First-principles data

According to HSE06 defect energies in mass action, 4H-SiC with aluminum doping of 10^20.15 cm⁻³ for a growth temperature of 2200 °C and an anion share of 1 has a log₁₀ of the valence-band hole concentration in cm⁻³ of 19.14, a log10 of the compensating charge density in cm⁻³ of 17.12 and a dopant chemical potential relative to saturation of -0.142 eV.